Computed values

r2SCAN with HSE06 band edges run on MgZn3Se4 [P-43m], Ag on Zn's site, an ordered alloy, with the pure elements as reservoirs (remark: not checked against measurements) finished: E_form (E_F at midgap) = 1.80 eV, stable charge state q at midgap E_F = -1 e
r2SCAN with HSE06 band edges run on alpha-TeO2 [P41212], Li on Te's site, with the pure elements as reservoirs (remark: not checked against measurements) finished: E_form (E_F at midgap) = -0.63 eV, stable charge state q at midgap E_F = -3 e